Ru(0001) (clean surface), H2O adsorbed on a full inhibitor layer of HCOOH (bound by HCOOH → CHO2* + ½ H2; 7.6 per nm²), surface cell area 1.57 nm² by rev-vdW-DF2//r2SCAN+rVV10 (remark: r2SCAN+rVV10 missed its lab check on layers' densities and losses) -> energy of molecular adsorption, with negative values meaning bound -0.85 eV
methylated amorphous SiO2 with 2.8 × 10¹⁴ Si-CH3/cm² and 1.4 × 10¹⁴ OH/cm² (SiOCH model), Mo(C6H6)2 adsorbed, surface cell area 1.45 nm² by rev-vdW-DF2//r2SCAN+rVV10 (remark: not checked against measurements; a structure isn't fully relaxed; one patch of a glass that a learned potential made; the slab may have a lower form) -> energy of molecular adsorption, with negative values meaning bound -0.67 eV
clean (100) surface of TiN, acetone adsorbed, surface cell area 1.16 nm² by r2SCAN+rVV10 (remark: not checked against measurements) -> energy of molecular adsorption, with negative values meaning bound -1.33 eV
Mo(110) (clean surface), MoO2Cl2 adsorbed on a full inhibitor layer of butanal (bound by butanal → C4H7O* + ½ H2; 5.9 per nm²), less one molecule per cell,, surface cell area 1.54 nm² by rev-vdW-DF2//r2SCAN+rVV10 (remark: not checked against measurements; the adsorbed precursor is ionized, so this holds only at about one per cell) -> energy of molecular adsorption, with negative values meaning bound -0.64 eV
Cu(100) (clean surface), tetrakis(ethylmethylamido)hafnium adsorbed, surface cell area 1.01 nm² by optB88-vdW//r2SCAN+rVV10 (remark: not checked against measurements; crowded by its periodic images) -> energy of molecular adsorption, with negative values meaning bound -1.82 eV
amorphous HfO2 with 6.7 OH/nm², MoO2Cl2 adsorbed on a full inhibitor layer of butanethiol (bound by BuSH + OH* → C4H9S* + H2O; 3.3 per nm²), less one molecule per cell,, surface cell area 1.19 nm² by HSE06-D3(BJ)//r2SCAN+rVV10 (remark: not checked against measurements; one patch of a glass that a learned potential made) -> energy of molecular adsorption, with negative values meaning bound -1.35 eV
amorphous MoO3 with 4.1 OH per nm² (a model of molybdenum's native oxide), tricarbonyl(2,3-dimethylbutadiene)ruthenium adsorbed, 1.46 nm² cell by r2SCAN+rVV10 (remark: not checked against measurements; an electron probably moves on adsorption; one patch of a glass that a learned potential made) -> energy of molecular adsorption, with negative values meaning bound -0.96 eV
a-Si3N4 with 4.3 NH2/nm² and 4.3 NH/nm², (cyclopentadienyl)tris(dimethylamido)hafnium adsorbed on a full inhibitor layer of methanesulfonic acid (bound by MeSO3H + NH2* → CH3SO3* + NH3; 3.4 per nm²), less one molecule per cell,, surface cell area 1.16 nm² by ωB97M-V//r2SCAN+rVV10 (remark: not checked against measurements; one patch of a glass that a learned potential made; the slab has a lower form) -> energy of molecular adsorption, with negative values meaning bound -1.11 eV